{"formula": "MoSi2", "case": "surface step with line direction [3-31] on the (110) plane, C11b structure, unreconstructed, one layer high, from the vicinal (4 3 -3) surface with terraces 7.9 Å wide", "xc": "LDA on rescaled PBEsol geometries", "remark": "the same calculation in r2SCAN+rVV10 missed its lab check", "ledge formation energy per edge repeat unit [meV]": 1146, "step line energy [meV/Å]": 147.0}
{"formula": "amorphous TiSi2O6 network", "case": "one H2 molecule", "xc": "r²SCAN on r²SCAN+rVV10 geometries", "remark": "not checked against measurements; a learned potential made the glass; in some cells counted from a lower form of the glass", "median lowest-site insertion energy E_ins (5 cells, free-gas reference, negative = bound) [eV]": -0.05}
{"formula": "loss of one H atom from adsorbed CH3CCHC to the Rh(111) surface, leaving CH2CCHC* and H*", "xc": "RPBE//rev-vdW-DF2", "activation energy from the adsorbed reactant [eV]": 0.59}
{"formula": "alpha-quartz SiO2", "case": "(Hf_Si + O_i) complex, charge 0, atom: O with 1 O at 1.54 Å, 1 Hf at 2.05 Å and 1 Si at 2.08 Å, part of the defect", "xc": "r²SCAN", "ground-state Bader charge of O [e]": -0.65, "Δq_Bader(O) relative to the pristine bulk [e]": 0.97}
{"formula": "Ag", "sg": "Fm-3m", "case": "(775) surface, vicinal to (111), no surface reconstruction", "experiment": "Ag (Fm-3m): work function = 4.3 eV (bulk)", "xc": "RPBE on rescaled PBEsol geometries", "remark": "not checked against measurements", "work function [eV]": 4.11}
{"formula": "gaseous In(CH2tBu)Cl2", "case": "name: dichloro(neopentyl)indium", "xc": "PBE0-D3(BJ)//ωB97X-D3(BJ)", "remark": "not checked against measurements; the ion is at best metastable", "adiabatic ionization potential [eV]": 9.00}
{"formula": "SnCl(C2H4) + Cl channel of gas-phase SnCl2(C2H4) dissociation", "xc": "B2GP-PLYP-D3(BJ)//ωB97X-D3(BJ)", "remark": "not checked against measurements", "bond dissociation energy at 0 K [eV]": 3.75}
{"formula": "otherwise H-covered Si(001)-2×1, with one Sb atom just under the site", "case": "reaction SiH2Cl2(g) → SiH2Cl* + Cl* (dissociative adsorption) at the two atoms of one dimer (bare Si and bare Si), 2.36 nm² cell", "xc": "HSE06-D3(BJ)//r²SCAN+rVV10", "remark": "r2SCAN+rVV10 missed its lab check on barriers", "energy barrier measured from the adsorbed state [eV]": 0.38, "ΔETS with reactants at infinite separation as reference [eV]": -0.17, "reverse barrier [eV]": 1.39, "maximum uphill energy along the reaction pathway, from any state to any later one [eV]": 0.38}
{"formula": "gaseous IrF3Cl", "case": "name: chlorotrifluoroiridium", "xc": "r²SCAN-D4//ωB97X-D3(BJ)", "remark": "not checked against measurements; a ground state's spin is unsure", "adiabatic ionization potential [eV]": 11.36}
{"formula": "amorphous InGaZnO4 (cooled at 3 K/ps)", "case": "In atom (bonded to 6 O; 3.96 Å from the defect) at an O vacancy (charge +2; the missing O was bonded to 3 In; nearest metals In at 2.3 Å, In at 2.6 Å, In at 2.7 Å, Ga at 2.8 Å and Ga at 3.1 Å)", "xc": "HSE06 on r²SCAN geometries", "remark": "such values missed their lab check, which had only other elements; a learned potential made the glass", "C_Q(¹¹⁵In) [MHz]": 302}
{"formula": "surface-bound SiF2N(CH3)2 on silicon-terminated NbSi2(10-12)", "xc": "RPBE//rev-vdW-DF2", "remark": "the same calculation in rev-vdW-DF2 missed its lab check", "formation energy, gas references CH4, NH3, SiH4, HF and H2 [eV]": -0.90}
{"formula": "gas-phase ligand exchange between SiCl(CH3)3 and AlH3 to form SiH(CH3)3 and AlH2Cl", "xc": "ωB97M-V//ωB97X-D3(BJ)", "remark": "not checked against measurements", "singlet TS enthalpy relative to isolated reactants (T = 298 K) [kJ/mol]": 10.3}
{"formula": "surface reaction Mo(cyclo[C(CHCH3)CHCHCHCHCH])_ads → Mo_ads + cyclo[C(CHCH3)CHCHCHCHCH]_ads on Mo(111)", "xc": "harmonic transition-state theory on optB88-vdW//rev-vdW-DF2", "remark": "the same calculation in rev-vdW-DF2 missed its lab check on barriers; a much lower path may exist; an earlier saddle may be higher; no saddle, and the path may rise further", "log10 k_fwd (s⁻¹) at 200 °C": 0.4, "log10 k_fwd (s⁻¹) at 300 °C": 2.5, "log10 k_fwd (s⁻¹) at 400 °C": 4.0, "base-10 logarithm of the per-site reverse rate constant in s⁻¹ at 300 °C and unit coverages": 5.0}
{"formula": "amorphous In-Ga-Zn-O (In:Ga:Zn = 2:1:3)", "case": "In atom (bonded to 5 O at 2.10 to 2.20 Å), defect-free, melt-quenched sample 2", "xc": "LAK on r²SCAN geometries", "remark": "such values missed their lab check, which had only other elements; a learned potential made the glass", "C_Q(¹¹⁵In) [MHz]": 237}
{"formula": "amorphous form of Ga2O3", "case": "Ga atom (bonded to 5 O; 3.93 Å from the defect) at interstitial H (charge +1; as a hydroxyl; nearest metals Ga at 2.5 Å, Ga at 2.7 Å, Ga at 2.8 Å, Ga at 2.8 Å and Ga at 2.8 Å)", "xc": "r²SCAN", "remark": "not checked against measurements; a learned potential made the glass; without the cell's charged background, about 0.2 eV higher per unit of positive charge; with the core hole its sign may differ", "initial-state Ga 1s core-level shift (CLS) from the mean Ga binding energy in the defect-free film [eV]": 0.56, "initial-state Ga 1s core-level binding energy shift relative to the same atom in the defect-free structure [eV]": 0.14}
{"formula": "electron-impact ion-pair formation from gas-phase WCl5(AsH3) giving WCl4(AsH3)⁺ and Cl⁻", "xc": "ωB97M-V//ωB97X-D3(BJ)", "remark": "not checked against measurements", "minimum energy thermochemically required for the reaction at 0 K [eV]": 6.80}
{"formula": "amorphous In-Ga-Zn oxide (In:Ga:Zn = 5:1:3)", "case": "O atom (bonded to 3 In; 1.68 Å from the defect) at interstitial H (charge +1; as a hydroxyl; nearest metals In at 2.5 Å, In at 2.6 Å, In at 2.7 Å, In at 2.7 Å and In at 3.0 Å)", "xc": "r²SCAN", "remark": "not checked against measurements; a learned potential made the glass; without the cell's charged background, about 0.2 eV higher per unit of positive charge; with the core hole its sign may differ", "initial-state O 1s core-level shift (CLS) from the mean O binding energy in the defect-free film [eV]": 0.14, "initial-state O 1s core-level binding energy shift relative to the same atom in the defect-free structure [eV]": 0.50}
{"formula": "aqueous-phase Si–O bond scission by HF + H3O⁺ in the SiO2 model cluster Si(OH)3-OSi(OH)3", "case": "reactants plus 3 explicit H2O, preformed etchant complex conc. 1 M, associative mechanism, alt. to lowest path found", "xc": "DLPNO-CCSD(T)/CBS//B3LYP-D4 plus ωB97M-V/SMD solvation", "remark": "this method missed its lab check", "effective activation Gibbs energy at 25 °C (maximum rise above the lowest preceding minimum, reactants included) [kJ/mol]": 66.4}
{"formula": "hydrogenated amorphous silicon nitride (SiN:H) with 20% H (modelled as Si44N62H26)", "case": "one CH4 molecule, at one cell's bottleneck, in a ring of 9 Si and 9 N atoms, centred 1.72 Å from the nearest atom of the undisturbed glass, closest contact H to H 1.74 Å, at the transition state", "xc": "r²SCAN+rVV10", "remark": "the glass is a bond-switching model", "atoms-in-molecules (AIM) net molecular charge [e]": -0.03, "largest bond distance within the molecule [Å]": 1.091, "max. atomic displ. (host atoms) [Å]": 0.95, "glass strain energy [eV]": 0.72}
{"formula": "polar orthorhombic (Pca21) ZrO2 with Ta on 12.5% of the cation sites and N on 6.25% of the anion sites", "case": "stress-free, one quasi-random Zr28Ta4O60N4 cell", "xc": "r²SCAN+rVV10", "Bader charge of Ta (average) [e]": 2.94, "Bader charge of Zr (average) [e]": 2.68, "Bader charge of O (average) [e]": -1.34, "Bader charge of N (average) [e]": -1.62}
{"formula": "Si0.5Ge0.5(100)-(2×1) with its dimer atoms each bearing one H", "case": "etch step (*Si)2(*SiH)GeF + HF(g) → (*Si)(*SiH)GeF2 + *SiH (HF breaking the Ge-Si back bond), four-coordinate germanium site, initial bond distances 1.76 Å to fluorine and 2.40, 2.41 and 2.45 Å to silicon, 1.22 nm² cell", "xc": "r²SCAN+rVV10", "remark": "one random arrangement of the alloy", "product-state length of the new Ge-F bond [Å]": 1.74, "product-state length of the new Si-H bond [Å]": 1.49}
{"formula": "nitrogen substituting for oxygen in amorphous indium gallium oxide with In:Ga = 2:1", "case": "O site, original bond lengths 1.83 Å (Ga), 2.03 Å (In), 2.11 Å (In)", "xc": "DD-PBE0", "remark": "a learned potential made the glass; not checked against measurements, and a related check on crystals missed; a single hole may be bound too weakly; one site in one model", "U_eff [eV]": 0.11}
{"formula": "rock-salt AlN doped with 8.33 at.% Er (cation basis)", "case": "fully relaxed Al44Er4N48 supercell, one special quasi-random structure", "xc": "r²SCAN+rVV10", "Al effective coordination number": 5.8, "mean bond length at Al sites [Å]": 2.039, "Er effective coordination number": 6.0, "mean bond length at Er sites [Å]": 2.225, "N effective coordination number": 5.7, "mean bond length at N sites [Å]": 2.049}
{"formula": "gas-phase dissociative electron attachment e⁻ + 2-C4F6 → CF3CCCF2⁻ + F", "case": "parent molecule: hexafluoro-2-butyne", "xc": "CCSD(T)//ωB97X-D3(BJ)", "remark": "not checked against measurements", "minimum energy thermochemically required for the reaction at 0 K [eV]": 2.74}